| compound | system | theory | remark | result |
|---|---|---|---|---|
| amorphous InGaZnO_x (In/Ga/Zn molar ratio 1/2/1) | O atom (bonded to 1 In and 2 Ga at 1.85 to 2.22 Å), no defects, quench #7 | HSE06 on r2SCAN geometries | such values missed their lab check; a learned potential made the glass | quadrupole coupling C_Q of ¹⁷O 5.78 MHz |
| amorphous SiO<sub>2</sub> with a monoclinic HfO<sub>2</sub>(001) overlayer | Hf atom (bonded to 5 O at 1.98 to 2.26 Å and 1 Hf at 3.23 Å; 1.8 Å from the defect's centre; 1.6 Å into the monoclinic HfO2 from the interface) at an O vacancy (charge 0; 0.8 Å into the monoclinic HfO2 from the interface) in a stack | HSE06 ΔSCF | atoms' shifts narrowly missed their lab check; one small model of the interface; the frozen core made Hf's shifts 21% too large in test molecules | core-level Hf 4f binding-energy shift (relative to the mean line inside the monoclinic HfO2 without the defect) -0.46 eV |